Crystal & Space group & System & Theory & Remark & Result \\
\hline
the aqueous cleavage of the Si-O bond of Si(OH)3-OSi(OH)3 (a cluster model of SiO2) by NH3 & - & 3 further explicit waters, etchant at 1 mol/L, associative path & LC-ωPBE-D3(BJ)/SMD//B3LYP-D4 & this method missed its lab check; the change with temperature is unreliable & log10 of the Eyring rate constant per bond (s⁻¹) at 80 °C and 1 M etchant -3.9 \\
beta-Si$_{3}$N$_{4}$ & - & $\mathrm{C_{Si}}$–$\mathrm{C_{Si}}$ pair, charge +1, spin 1/2, about Cs symmetry, nucleus: Si with 4 N at 1.73 to 1.79 Å, 1.79 Å from the atom with the most spin & PBEsol on HSE06 geometries & the isotropic part lacks core polarization & A$_{iso}$(²⁹Si) 27.7 MHz; anisotropic HF interaction constant b for ²⁹Si (defined by A∥ = a + 2b) -0.65 MHz \\
uncovered (111) face of copper & - & C atom (bonded to 2 H, O and C) of intact adsorbed BuOH, adsorbed at an areal density of 1.14/nm² & PBEsol ΔSCF on r²SCAN+rVV10 geometries & its lab check passed, but had no case like this & binding energy of the C 1s photoemission line (zero at the Fermi level, calibrated using one measured line) 286.37 eV \\
CH3N adsorbed on Ni-terminated δ-Ni2Si(100) (axes b < a < c) & - & - & rev-vdW-DF2 & - & net adsorbate charge (Bader partitioning of the electron density) -1.04 e; work-function difference between the surface with and without the adsorbate, one adsorbate per 1.05 nm² -0.36 eV; largest harmonic frequency of the adsorbed species 2991 cm⁻¹ \\
amorphous phase of In-Ga-Zn-O with 1:3:6 cation stoichiometry & - & In atom (bonded to 6 O at 2.03 to 2.50 Å), pristine, quenched model 4 & r²SCAN with semicore states & such values missed their lab check, which had only other elements; a learned potential made the glass & indium-115 quadrupolar coupling C_Q -398 MHz \\
AlN(10$\bar{1}$0) with coadsorbed NH$_{2}$ (one on each surface Al) and H (one on each surface N) & - & etch step *Al + *NH2 + HF(g) → *Al-F + NH3(g) (HF turning NH2 into NH3), supercell cross-section 0.93 nm² & r²SCAN+rVV10 & not checked against measurements & energy of reaction for infinitely separated reactants and products -1.44 eV; relative energy of the adsorbed product state (separated reactants = 0) -1.85 eV; desorption energy E$_{des}$ of the volatile product 0.41 eV \\
(101) face of alpha-cristobalite SiO$_{2}$ with 2.4 O-bound trimethylsilyl groups and 2.4 OH groups per square nanometre & - & surface O atom (bonded to Si, and to Hf of the adsorbate; 3.3 Å below the adsorbate-free surface's top heavy atom) beside the adsorbed product of the step O-H* + HfCl4 → O-HfCl3* + HCl, adsorbed at an areal density of 0.61/nm² & PBEsol ΔSCF on r²SCAN+rVV10 geometries & its lab check passed, but had no case like this; one of several forms of this termination; the product may have lower forms & O 1s core-level binding energy (CLBE, from the surface's pre-adsorption vacuum level, aligned to one measured peak) 536.82 eV; O 1s CLS relative to the substrate component -0.40 eV \\
D022 Al$_{3}$Nb & - & Al3Ti-type structure & r²SCAN + Boltzmann transport & this method missed its lab check & a-axis phonon-limited resistivity at 673 K 59.5 μΩ cm; electrical resistivity due to phonon scattering at 673 K, current along c 37.1 μΩ cm; direction-averaged phonon-limited resistivity at 673 K 49.5 μΩ cm \\
N$_{2}$H$_{4}$ on F-precovered Mo(110) (7.1 F/nm²) & - & cell cross-section 1.12 nm^2 & rev-vdW-DF2 & this method missed its lab check on clean surfaces; the layer rearranges into a higher form than its reference, and a lower one may exist & energy of adsorption (negative = exothermic) -1.83 eV; adsorption energy penalty vs. the clean surface (positive = weaker binding) -0.10 eV \\
cubic SiC & F$\bar{4}$3m, #216 & aluminum replacing silicon at the carbon core of the Lomer edge dislocation, Burgers vector 1/2⟨110⟩, line along ⟨110⟩, glide plane (001), core structure: 5/7 ring, one defect per 12.3 Å of line & r²SCAN & the crystal between the cell's cores is strongly sheared & nearest-neighbour distance of Al in the bulk, charge state -1 1.97 Å; Lowdin charge of Al, bulk defect in charge state -1 0.82 e \\
hexagonal WAl$_{5}$ & P6$_{3}$22, #182 & (10$\bar{1}$1) facet, outer planes as cut: Al/Al/W/Al at depths of 0.0/0.3/0.6/1.0 Å & optB88-vdW//rev-vdW-DF2 & not checked against measurements & specific surface energy (at mid-range chemical potentials) 1.98 J/m² \\
Cu atom inserted into amorphous HfO$_{2}$ & - & ensemble mean over amorphous models, lowest-energy site in each & r²SCAN & not checked against measurements; a learned potential made the glass; charge or spin leaves the guest in some cells & (-/+) thermodynamic transition level above the valence band edge 3.42 eV \\
the gas-phase reaction SiI(CH3)3 → Si(CH2)(CH3)2 + HI & - & - & ωB97M-V & - & transition-state imaginary frequency, given as a positive number 482 cm⁻¹; length of the breaking C-H bond in the transition state 1.704 Å; length of the breaking Si-I bond in the transition state 3.711 Å; I-H separation at the saddle point for the nascent bond 1.785 Å \\
gaseous SF2⁺ & - & doublet, cation of: sulfur difluoride & ωB97X-D3(BJ) & - & harmonic frequency 1 of 3 (lowest to highest) 411 cm⁻¹; harmonic frequency 2 of 3 (lowest to highest) 1014 cm⁻¹; harmonic frequency 3 of 3 (lowest to highest) 1034 cm⁻¹ \\
clean GaN(000-1)-2×2 with Ga adatoms & - & reaction N2H4(g) → NH2* + NH2* (dissociative adsorption; NH2 goes to the N rest atom and NH2 to the Ga adatom) at an adatom and the nearest rest atom (bare Ga and bare N), 1.05 nm² cell & RPBE//r²SCAN+rVV10 & r2SCAN+rVV10 missed its lab check on barriers & activation energy from the adsorbed state 1.22 eV; apparent barrier referenced to separated reactants 0.15 eV; reverse barrier height E$_{b}$,rev 2.32 eV \\
one Cr atom on free-standing monolayer 1H-WSe2 with one Se vacancy in the upper face & - & - & RPBE on r²SCAN+rVV10 geometries & the same calculation in r2SCAN+rVV10 missed its lab check & binding energy at the most stable site, relative to the free atom (positive = bound) 2.11 eV; transition-state energy relative to the isolated atom, for passage through the sheet 0.72 eV; energy at the global minimum site vs. adatom on the pristine sheet -1.70 eV; transition-state energy for passing through the sheet, relative to an adatom on the pristine sheet 1.12 eV \\
cubic Al$_{3}$Sc & Pm$\bar{3}$m, #221 & $\mathrm{In_{Al}}$ center & LAK + defect scattering theory & not checked against measurements & residual resistivity per atomic percent in the dilute limit 0.662 μΩ cm per at.% \\
reaction Ti(CH3CH(CH3)O)4* → Ti(CH3CH(CH3)O)3* + CH3CH(CH3)O* on Si-terminated C54-TiSi2(111) & - & - & optB88-vdW//rev-vdW-DF2 & this method puts whole depositions too far uphill & Δ$_{r}$E for separately adsorbed species -0.05 eV \\
amorphous In-Ga oxide (In:Ga = 1:1) & - & O atom (of a hydroxyl; neighbours Ga at 1.94 Å (which has 5 O), In at 2.18 Å (6 O), In at 2.54 Å (6 O); H at 1.022 Å; 1.02 Å from the defect) at interstitial H (charge +1; as a hydroxyl; nearest metals Ga at 2.4 Å, Ga at 2.5 Å, In at 2.5 Å, In at 2.6 Å and Ga at 3.1 Å), 1 eV broadening, energy scale calibrated to ZnO's measured peak & r²SCAN with a full core hole & such values missed their lab check; a learned potential made the glass & rising-edge energy at 0.25 Mb in the O K-edge absorption spectrum 533.49 eV; spectral centroid E$_{c}$ of the oxygen K-edge absorption in the range 528 to 548 eV 539.76 eV; energy of the 1st of 2 peaks in the oxygen K-edge X-ray absorption spectrum 535.4 eV; O K-edge absorption peak energy (2nd of 2 peaks) 540.6 eV \\
As_Co in CoSi(100) (Co/Si-terminated, site depth 3.0 Å) & - & - & r²SCAN+rVV10 on rescaled rev-vdW-DF2 geometries & the same calculation in rev-vdW-DF2 missed its lab check on pure metals; the slab may have a lower magnetic state; the clean slab may be magnetic; metastable, as a structure with a displaced host atom lies over 1 eV lower & As_Co defect formation energy with chemical potentials from gas-phase AsH$_{3}$ minus 3/2 H$_{2}$ for As and the ferromagnetic elemental solid for Co 3.18 eV \\
Si$_{4}$O$_{5}$N$_{2}$ on (001) silicon & - & Si dangling bond (backed by three Si, a centre of the Pb family) with added H near the interface, 0.9 Å from interface 1 on the Si side & r²SCAN & one site in one model; shallow levels aren't counted; a lower structure may be missing & stable charge state throughout the Si band gap 0.00 e \\
gaseous HCHO & - & - & PBE0-D3(BJ) & - & magnitude of the electric dipole moment, μ 2.36 D; HOMO level -7.85 eV; calculated ΔE$_{HOMO}$-LUMO 6.47 eV; ZPE 70.1 kJ/mol; standard entropy S° at 298 K 219 J/(mol K) \\
wurtzite Al$_{0.75}$Sc$_{0.25}$N doped with Zr (6.25% of cation sites), charge-compensated by cation vacancies (2.08% of cation sites) & - & no applied stress, one SQS realization with cell contents Al$_{32}$Sc$_{12}$Zr$_{3}$N$_{48}$ & HSE06 & - & static relative permittivity ε$_{r}$ normal to c at constant strain 9.45; static dielectric constant parallel to c at constant strain, ε$_{∥}$^S 15.01 \\
calcium- and hafnium-codoped wurtzite AlN, with 8.33% and 8.33% of cation sites occupied, respectively & - & (0001) growth plane, +2% biaxial strain, one quasi-random Al$_{40}$Ca$_{4}$Hf$_{4}$N$_{48}$ simulation cell, free of domain walls & PBEsol & not checked against measurements & e$_{33}$ 2.39 C/m²; e$_{31}$ -0.60 C/m²; e$_{15}$ -0.22 C/m²; effective piezoelectric stress coefficient e$_{31}$,f of a clamped film -1.83 C/m² \\